* As1 In6 N5 (#157), under uniaxial strain of -2.4% in the [112̄0] direction: r²SCAN ⟨ε⊥⟩ 0.749 %
* C12H8AgN5S3 (C2): r2SCAN+D3(BJ) enthalpy of formation 0.1 eV/atom
* C1 N1 Nb2 Ti2 (#156): RPA@r2SCAN enthalpy of formation -0.9 eV/atom
* In8 N7 Sb1 (#115): PET-OMAD-S (machine-learned potential) average volume per atom 17 Å3/atom
* Ca1 Cd1 H1 P1 (#166): PBEsol ρ_calc 4.194 g/cc, mean distance to the closest neighbouring atom 2.267 angstrom, a-axis lattice constant 4.225 angstrom, c-axis lattice parameter 28.35 angstrom, mean distance between the Cd site and its first-shell neighbors 1.895 angstrom
* Sr2ErPt4Si3 (P-4m2): PET-OMat-S (machine-learned potential) bulk modulus K 101 GPa
* Hf1 Mo1 N2 (#187): LDA DOS within ~0.2 eV of EF 0.372 states/eV per atom
* Br4 In1 O1 W1 (#12): LDA average volume per atom 23 Å3/atom